DFT results

compound  system  theory  remark  differential adsorption reaction energy per molecule, 0 → 0.6 molecules/nm² (negative = exothermic) [eV]
Ru(0001), with a quarter layer of O in hcp hollows (2×2)  inhibitor layer of butanethiol (bound by BuSH → C4H9S* + ½ H2), 1.76 nm² cell  optB88-vdW//r2SCAN+rVV10  r2SCAN+rVV10 missed its lab check on layers' densities and losses  -1.94
bare cubic-phase TaN(100) with a distortion  inhibitor layer of acetic acid (bound by AcOH → C2H3O2* + ½ H2), 1.54 nm² supercell  RPBE//r2SCAN+rVV10  r2SCAN+rVV10 missed its lab check on layers' densities and losses; its electronic state is in doubt; r2SCAN+rVV10's magnetism here may be an artefact  -2.18
bare TiN(100)  inhibitor layer of iodoethane (bound by EtI → C2H5* + I*), 1.78 nm² cell  RPBE//r2SCAN+rVV10  r2SCAN+rVV10 missed its lab check on layers' densities and losses; its electronic state is in doubt  -1.00